BaMn2P2 (space group I4/mmm) / vdW-DF-cx / bulk modulus K 96 GPa